Calculated properties

| formula | functional | remark | reaction threshold energy from thermochemistry at 0 K [eV] |
|---|---|---|---|
| gas-phase dissociative electron attachment e⁻ + WCpH → WCp⁻ + H | CCSD(T)//ωB97X-D3(BJ) | not checked against measurements; a ground state's spin is unsure | 2.51 |